Computed values

Crystal; System; Functional; Remark; Thermochemical threshold energy at 0 K [eV]
gas-phase dissociative ionization e⁻ + LaH(iPr)2 → La(iPr)2⁺ + H + 2 e⁻; -; ωB97M-V//ωB97X-D3(BJ); not checked against measurements; 7.37
gas-phase ion-pair formation e⁻ + Ge(NMe2)4 → Ge(NMe2)3⁻ + NMe2⁺ (rearranged) + e⁻; -; r2SCAN-D4//ωB97X-D3(BJ); not checked against measurements; 6.97
gas-phase dissociative ionization e⁻ + LaPhCl2 → LaCl2⁺ + Ph + 2 e⁻; -; r2SCAN-D4//ωB97X-D3(BJ); not checked against measurements; 9.07
gas-phase dissociative ionization e⁻ + BMe2(dmp) → BMe2 + dmp⁺ (rearranged) + 2 e⁻; dmp: 3-dimethylaminopropyl; CCSD(T)//ωB97X-D3(BJ); not checked against measurements; 9.94
Cl-loss channel forming Se(NiPr2)⁻ in DEA to gaseous SeCl(NiPr2); -; CCSD(T)//ωB97X-D3(BJ); not checked against measurements; 1.13
the gas-phase dissociative ionization e⁻ + Hf(CF3)(NMe2)3 → Hf(CF3)(NMe2)2⁺ (rearranged) + NMe2 + 2 e⁻; -; PBE0-D3(BJ)//ωB97X-D3(BJ); not checked against measurements; 8.35
gas-phase ion-pair formation e⁻ + Co(EtCp)(OH) → Co(EtCp)⁺ + OH⁻ + e⁻; -; r2SCAN-D4//ωB97X-D3(BJ); not checked against measurements; 9.11
gas-phase dissociative ionization e⁻ + W(CO)4(NCMe) → W(CO)3(NCMe)⁺ + CO + 2 e⁻; NCMe: acetonitrile; PBE0-D3(BJ)//ωB97X-D3(BJ); not checked against measurements; 8.99
the gas-phase dissociative electron attachment e⁻ + Ti(vinyl)(NMe2)3 → Ti(vinyl)(NMe2)2⁻ (rearranged) + NMe2; -; r2SCAN-D4//ωB97X-D3(BJ); not checked against measurements; 3.08
gas-phase ion-pair formation e⁻ + SnMe2(OMe)2 → SnMe(OMe)2⁺ + CH3⁻ + e⁻; -; CCSD(T)//ωB97X-D3(BJ); not checked against measurements; 9.86
gas-phase dissociative ionization e⁻ + Se(OH)(OtBu) → Se(OH) + OtBu⁺ (rearranged) + 2 e⁻; -; PBE0-D3(BJ)//ωB97X-D3(BJ); not checked against measurements; 8.30
the gas-phase dissociative electron attachment e⁻ + YH(OEt)2 → YH(OEt) + OEt⁻; -; CCSD(T)//ωB97X-D3(BJ); not checked against measurements; 3.38
the gas-phase dissociative ionization e⁻ + SbH2(OSiMe3) → SbH2 + OSiMe3⁺ (rearranged) + 2 e⁻; -; ωB97M-V//ωB97X-D3(BJ); not checked against measurements; 9.32
the gas-phase dissociative electron attachment e⁻ + MoCl5(SH) → MoCl4(SH)⁻ + Cl; -; CCSD(T)//ωB97X-D3(BJ); "not checked against measurements; some of this molecule's thresholds have a large triples correction"; -2.81
gas-phase dissociative ionization e⁻ + PdCl2(cod) → PdCl(cod)⁺ + Cl + 2 e⁻; cod: 1,5-cyclooctadiene; ωB97M-V//ωB97X-D3(BJ); not checked against measurements; 9.98
gas-phase dissociative ionization e⁻ + CoCp(CO)(SMe2) → CoCp(CO)⁺ + Me2S + 2 e⁻; -; B2GP-PLYP-D3(BJ)//ωB97X-D3(BJ); "not checked against measurements; the double hybrid and the other functionals disagree; a ground state's spin is unsure"; 9.40